Calculated properties

Q: What does r2SCAN give for W4Nb [C2/m, No. 12]?
A: The net spin moment is 0.00 μB/atom.

Task: estimate the r2SCAN+rVV10 result for VHf2Te2 [I4/mmm, No. 139] (non-spin-polarized).
Answer: volumetric mass density 9.55 g cm⁻³, cohesive energy (E_coh) 5.24 eV per atom and N(EF) 0.565 per eV per atom

Task: estimate the RPBE result for an Os6Ca4O19(110) slab [I23, No. 197].
Answer: chlorine adsorption energy calculated with the RPBE functional -0.56 eV

Q: What does the study of doping limits (r2SCAN+rVV10, against HSE06's band edges) give for ScBiSe3 [Pnma, No. 62]?
A: The EF − EV at the p-type doping limit is -0.06 eV, the n-type dopability limit below the conduction-band minimum (CBM) is 0.08 eV and the max(n-type doping limit below CBM, p-type doping limit above VBM) is 0.08 eV.

Q: What does PBEsol give for a pyrite-type rhodium ditelluride(100) slab?
A: The surface formation energy is 0.58 J/m^2.

Task: estimate the HSE06 result for Si2Te [I-42m, No. 121].
Answer: calculated Eg 0.10 eV

Task: estimate the r2SCAN+rVV10 result for SnCs2As2 [Ibam, No. 72].
Answer: volumetric mass density 4.52 g cm⁻³, energy relative to competing phases -42 meV atom⁻¹ and cohesive energy (E_coh) 2.83 eV per atom

Task: estimate the RPBE result for a Zn6Ag6Mg(001) slab [Immm, No. 71] (remark: on the MgAg4 side of (001), with the saddle 0.99 eV below the gas).
Answer: RPBE activation energy for O2 dissociation from the gas phase 0.00 eV

Task: estimate the r2SCAN result for a (110)-oriented surface of kravtsovite (Ag2PdS).
Answer: E_vac − EF 4.17 eV

Q: What does r2SCAN+rVV10 give for AgSbSe [Pnma, No. 62]?
A: The bulk modulus B is 47 GPa.

Task: estimate the derived from HSE06, and from the study of doping limits (r2SCAN+rVV10, against HSE06's band edges) result for ZnAg2GeTe4 [I-4, No. 82].
Answer: Fermi energy range ΔEF between the two doping limits 0.51 eV

Task: estimate the r2SCAN result for a NiDySi2(131) slab [Cmcm, No. 63] (non-spin-polarized).
Answer: surface formation energy 1.46 J/m^2

Q: What does learned potential, on a structure that it relaxed and DFT didn't give for the (010) surface of LiRh3 [Imm2]?
A: The hydrogen adsorption energy predicted by a machine-learning interatomic potential on a structure optimised by the potential rather than by DFT is -0.893 eV.

Task: estimate the r2SCAN result for a Ga16Ag15TlSe24S8(110) slab [P1, No. 1].
Answer: surface formation energy 0.37 J/m^2

Task: estimate the r2SCAN result for a Cu4Pd3Mn(010) slab [Immm, No. 71].
Answer: E_vac − EF 4.55 eV

Task: estimate the r2SCAN result for the (31-1) surface of Sc5Cu2 [C2/c] (remark: perhaps lowered by a distortion).
Answer: surface formation energy 1.39 J/m^2

Q: What does HSE06 give for Nb7Li24SbO32 [R3m, No. 160]?
A: The volume per atom is 9.3 Å3/atom.

Q: What does r2SCAN give for Ir7Sc [Fm-3m, No. 225]?
A: The volume per atom is 14.5 Å3/atom.

Task: estimate the r2SCAN+rVV10 result for a HfSc2S4(010) slab [Cmmm, No. 65].
Answer: E_vac − EF 4.05 eV

Task: estimate the r2SCAN result for Li2GeN2 [P2_1/c, No. 14].
Answer: volumetric mass density 3.80 g cm⁻³, energy relative to competing phases 30 meV atom⁻¹ and cohesive energy (E_coh) 3.86 eV per atom

Q: What does r2SCANh give for GaZn2AgS4 [I-42m, No. 121]?
A: The volume per atom is 20.5 Å3/atom.

Q: What does r2SCAN+U+V give for VS3 [P2_1/m, No. 11] (element: V)?
A: The average U value from linear response theory with r²SCAN is 5.90 eV and the average metal–ligand intersite Hubbard V from linear response (r2SCAN) is 0.44 eV.

Task: estimate the G₀W₀@r2SCAN result for CaGe2O5 [Cmce, No. 64].
Answer: calculated G₀W₀ quasiparticle band gap 5.18 eV

Q: What does r2SCAN+rVV10 give for a MoSi2-type PdZr2(103) slab [I4/mmm, No. 139]?
A: The E_vac − EF is 3.94 eV.